Compound; Symmetry; Case; Functional; Remark; Result
amorphous InGaO_x (In/Ga = 1/5); -; O atom (neighbours Ga at 1.88 Å (which has 4 O), Ga at 1.88 Å (4 O), Ga at 1.94 Å (4 O)), non-defective cell, melt-quench realization 5; LAK ΔSCF on r²SCAN geometries; "not checked against measurements; a learned potential made the glass"; core-level O 1s binding-energy shift (relative to its element's mean in the defect-free film) 0.52 eV
gaseous Cr(CO)4(NH3)⁻; -; doublet, anion of: amminetetracarbonylchromium; ωB97X-D3(BJ); -; "highest Hirshfeld spin population on one carbonyl ligand 0.23; Hirshfeld spin population on the ammine ligand 0.04"
gas-phase dissociative ionization e⁻ + Cu(acac)(NMe3) → Cu(acac)⁺ + NMe3 + 2 e⁻; -; acac: acetylacetonato; ωB97M-V//ωB97X-D3(BJ); "not checked against measurements; the double hybrid and the other functionals disagree"; thermochemical threshold energy at 0 K 9.00 eV
silanol-terminated SiO2(101) in the α-cristobalite structure, α_OH = 4.9 OH/nm² (single silanols only); -; reaction O-H* + VO(OiPr)3 → O-V(OH)(OiPr)3* (addition across a double bond), cell cross-section 1.63 nm² parallel to the surface; r²SCAN+rVV10; -; "zero-point correction to the activation barrier (from the adsorbed state) -0.10 eV; zero-point correction to the transition-state energy (relative to the separated reactants) -0.10 eV; zero-point correction to the adsorption energy before reaction 0.00 eV; zero-point correction to the reaction energy (from the separated reactants to the product) 0.02 eV"
thermal ALD of Co on Co(0001) from Co(CH2CHCH2)(CO)3, then O3; -; doses: 10 Pa for 2 s then 100 Pa for 10 s, with 5 s purges; a mean-field microkinetic model on r²SCAN+rVV10//rev-vdW-DF2 (worse than guessing on published processes); "this model missed its lab check; the growth of metal is probably false, as such processes give oxides; the model has no sink for the precursor's carbon, so any that stays limits growth; saturation is unsure, as dense layers rebuild the surface"; lowest temperature of the ALD window (scanned from 50 to 400 °C) 125 °C
aqueous conversion of [Sn(C6H6O7)(H2O)] (distorted seesaw, singlet, ligand bound by 1 alcohol OH and 2 carboxyl O, protonated at carboxyl O and coordinated alcohol O) to [Sn(C6H6O7)] (trigonal pyramidal, singlet, ligand bound by 1 alcohol OH and 2 carboxyl O, protonated at carboxyl O and coordinated alcohol O); -; "balanced by liquid water; ligand, in any protonation state: citrate"; r²SCAN-D4/SMD//B3LYP-D4 with no outer waters; not checked against measurements; standard Gibbs energy change at 25 °C 5.3 kJ/mol
a bilayer of PtSSe (S-Pt-Se from the bottom) on PtS2 midway between AbC AcB and AbC BaC stacking; -; sites lettered from the bottom, anions in capitals, strained to a common lattice; r²SCAN+rVV10; not checked against measurements; "energy relative to AbC AcB stacking 25.10 meV per unit cell; interlayer spacing between the facing atomic planes 3.014 Å; electrostatic potential step (vacuum above minus below) 709.8 mV"
germanium; -; Mn at an interstitial site (Mn_i), at the measured lattice, charge +1, spin 2, about C3v symmetry, nucleus: Ge with 4 Ge at 2.43 to 2.53 Å and 1 Mn at 2.88 Å, 2.88 Å from the atom with the most spin, mean of 3 alike; HSE; -; "net spin on the atom (in its Voronoi cell) -0.033 electrons; net s spin on the atom (in its PAW sphere) 0.001 electrons; net p spin on the atom (in its PAW sphere) -0.019 electrons; net d spin on the atom (in its PAW sphere) 0.001 electrons"
β-silicon nitride; -; Si–Si complex (SiN–SiN), charge +1, spin 1/2, on the N site with 3 Si at a mean 1.73 Å and the N site with 3 Si at a mean 1.73 Å, about C3 symmetry, nucleus: Si with 4 Si at 2.20 to 2.43 Å, part of the defect and with the most spin; PBEsol on HSE06 geometries; this charge is never the stable one; net spin on the atom (in its Voronoi cell) 0.268 electrons
rutile SnO2; P42/mnm; C on O's site, charge +3, spin 1/2, about C1 symmetry, nucleus: O with 3 Sn at 2.04 to 2.06 Å, 2.67 Å from the atom with the most spin; r²SCAN on HSE06 geometries; "this charge is never the stable one; a lower, rearranged state exists; in a test radical the isotropic part was over 25% off the all-electron value"; "isotropic ¹⁷O hyperfine coupling a -22.7 MHz; axial ¹⁷O hyperfine coupling b (A∥ = a + 2b) -9.01 MHz"
orthorhombic titanium monosilicide; Pnma, orthorhombic; vacancy-mediated Ga diffusion, Si-site substitution plus Si vacancy, b < c < a cell convention; RPBE on r²SCAN geometries; "not checked against measurements; activation energies built on it missed their lab check"; "migration barrier (along [100]) 2.71 eV; upper bound on the migration barrier (in all three dimensions) 2.84 eV; top of the highest hop in which the guest moves (above the lowest guest-vacancy pair) 2.58 eV"
NbBr5 + SiH(CH3)3 → NbHBr4 + SiBr(CH3)3 (gas-phase ligand exchange); -; -; ωB97M-V//ωB97X-D3(BJ); not checked against measurements; activation enthalpy at 298 K (from separated reactants, singlet path) 31.0 kJ/mol
RuO2; P42/mnm; rutile-type structure, in tension along [100], other stresses relaxed; GGA-PBEsol; "not checked against measurements; in r2SCAN an instability sets in before the peak"; engineering tensile strain at the peak stress 28.8 %
fluorinated (-111) facet of m-HfO2 carrying 18.3 F per square nanometre; -; "reaction Hf(OCH3)* + F* + CH3OH(g) → Hf(OCH3)2* + HF(g) at a top Hf atom (originally bonded to 6 F; already out on the surface, 6.3 Å from its lattice site), with surface reconstruction, 1.31 nm² surface cell"; RPBE//r²SCAN+rVV10; "not checked against measurements; includes a rearrangement of the surface; the surface has many rebuilt forms, and lower ones may exist; the surface is metastable, as it has a lower form"; reaction energy of the ligand's uptake 0.71 eV
V_O near the Al2SiO5/GaN(0001) interface; -; 3.3 Å into the amorphous Al2SiO5 from interface 1, the Ga face, (0001), of GaN against Al2SiO5, at a site bonded to 2 Al + 1 Si, Fermi level at the VBM of GaN, against O2 molecules; HISS; "one site in one model; not checked against measurements"; "formation energy (charge +1) 4.53 eV; formation energy (charge 0) 6.68 eV"
aqueous F⁻/NH4⁺ cleavage of the Ge–Ge bond in GeH(OH)2–GeH3, a cluster model for germanium; -; 1 M pre-complexed etchant, +3 explicit H2O, direct reaction, no adduct formed; r²SCAN-D4/SMD//B3LYP-D4; "this method missed its lab check; ωB97M-V's barriers for Ge and SiGe are far above those from measured etch rates"; "Gibbs energy barrier at 25 °C (largest rise from the reactants or any minimum reached first) 112.8 kJ/mol; log10 of the Eyring rate per bond in s⁻¹ (25 °C, 1 mol/L of preassociated etchant) -7.0"